{"compound": "CoPtBe2", "space_group": "Fm-3m", "method": "DFT (r2SCAN)", "theoretical VBM–CBM gap [eV]": 0.00}
{"compound": "Ba4TlGa", "space_group": "#123", "method": "DFT (r2SCAN)", "theoretical VBM–CBM gap [eV]": 0.00}
{"compound": "Si3P2", "space_group": "#74", "method": "DFT (r2SCAN)", "electron effective mass m* [m_0]": 0.32}
{"compound": "Sr3SnS4", "space_group": "#36", "method": "DFT (r2SCAN)", "hole effective mass in the heaviest direction [m_0]": 0.24, "energy separation to the next band at the valence band maximum [eV]": 0.71, "closest approach in energy of the next band to the lowest conduction band in the vicinity of the CBM [eV]": 0.00, "smallest separation ΔE_min to the next band for near-edge hole states [eV]": 0.59, "m*_max (electrons and holes, all directions) [m_0]": 0.53}